- ScNiMg (P-62m): PET-OMat-S (machine-learned potential) incompressibility 78 GPa
- NaBaHgSb (F-43m): PBEsol incompressibility 29 GPa
- CoCN2 (R-3m): PET-OMat-S (machine-learned potential) incompressibility 154 GPa
- LaLu3N2Se2F2 (Cm): PET-MAD-S 1.6 (machine-learned potential) incompressibility 71 GPa
- MgYNO (Pmc2_1): PBEsol incompressibility 118 GPa
- ZrAuSn2 (P4/mmm): PET-MAD-S 1.6 (machine-learned potential) incompressibility 93 GPa
- Re6AlGe (Pm-3): HSE06 incompressibility 326 GPa
- TaNbPd3 (Cmcm): PBEsol incompressibility 211 GPa